Computed values

According to r²SCAN+rVV10, I4/mmm HfH2(112) on Fm-3m TiC(100) has a work of separation of 2.47 J/m², a shortest distance across of 2.20 Å and a contact potential of -1.27 eV. According to r²SCAN+rVV10, F-43m DyNiSb(100) on I4/mmm Sr2TiO4(001) has a work of separation of 1.21 J/m², a shortest distance across of 1.77 Å and an interface dipole of 2.10 eV.